First-principles data

Q: What does r²SCAN give for Ag3NaTe4O14 (No. 12)?
A: The computed E_gap is 0.0 eV.

Task: estimate the PET-OMat-S (machine-learned potential) result for a neutral Cd monovacancy (V_Cd) (site 2 of 3) in ordered Mg0.125Cd0.75Zn0.125Se (No. 111) (32-atom cell, from the pure elements).
Answer: ΔEf 3.2 eV

Task: estimate the GGA-PBEsol result for a Sb dopant on a C site (Sb_C) in rhombohedral β-CuCNS (1 in 8).
Answer: ΔE_sub 2.3 eV

Q: What does rigid-ion Morse (force field) give for ordered ZnSi0.75Ge0.25O3 (No. 146)?
A: The G_Hill is 92.53 GPa, the Young's modulus (Voigt–Reuss–Hill average) is 243.6 GPa, the maximum zone-centre phonon frequency ω_max of the modelled cell is 924.1 1/cm, the formation energy referenced to the R3c phases of ZnGeO3 and ZnSiO3 is 4.873 meV per atom, the Poisson's ratio (Hill) is 0.316 and the longitudinal wave velocity of the polycrystalline aggregate is 7.809 km s⁻¹.

Task: estimate the GGA-PBEsol result for Te2SeSO8 (No. 8) (remark: doubtful).
Answer: hole effective mass (harmonic mean over directions) 2.688 m0

Q: What does HSE give for a neutral Ge interstitial (Ge_i) in Ge2C (No. 141) (30-atom cell, C-rich) (remark: doubtful: it includes the strain energy of another functional's geometry)?
A: The ΔEf is 1.8 eV.

Task: estimate the HSE result for the (10-10) facet of hexagonal zirconium monoxide (12.1 Å film).
Answer: computed E_gap 0.0 eV

Q: What does r²SCAN give for the (100) facet of Zn5Ag4 (No. 139) (16.5 Å film)?
A: The average distance from each atom to its closest neighbor is 2.667 angstrom, the geometric slab thickness excluding atomic radii is 15.10 angstrom and the shortest nearest-neighbor distance is 2.580 angstrom.

Q: What does r²SCAN give for a Cl dopant on an O site (Cl_O) in barium iron niobate (No. 225) (1 in 24) (remark: not the ground state)?
A: The total magnetization of the cell is 19 μ_B and the largest local magnetic moment (spin contribution) is 3.964 μ_B.

Task: estimate the r2SCAN+rVV10 result for a Pt dopant on a Si site (Pt_Si) in InSiTe3 (No. 162) (1 in 6) (remark: doubtful).
Answer: ΔE_sub 0.7 eV

Task: estimate the HSEsol result for a La dopant on a Ba site (La_Ba) (12-fold site) in BaGe3 (No. 139) (1 in 8).
Answer: mean density of states in a window of roughly ±0.4 eV centred on EF 0.330 states/eV per atom

Q: What does PET-OMat-S (machine-learned potential) give for the (11-20) surface of NaSmTe2 (R-3m) (4.5 Å film)?
A: The γ_surf is 0.4 J/m^2.

Task: estimate the r²SCAN result for a neutral Al-on-Fe antisite in BaFeAl3 (Pm-3m) (35-atom cell, from the pure elements).
Answer: ΔEf 2.0 eV

Task: estimate the vdW-DF2 result for the (100) facet of Zn3BeS4 (No. 121) (10.5 Å film).
Answer: electron affinity 5.5 eV

Q: What does HSE give for a Cd dopant on an In site (Cd_In) in a sheet of In2Si2P3Br3 (25% Cd) (remark: doubtful: the k-mesh, or the interpolation on it, may be too coarse)?
A: The computed widest DOS gap near the Fermi level EF is 1.951 eV.

Task: estimate the optB88-vdW result for a Bi dopant on a Sb site (Bi_Sb) in GaTi3Zr3Sb2 (No. 189) (1 in 6).
Answer: mean density of states in a window of roughly ±0.4 eV centred on EF 0.624 states/eV per atom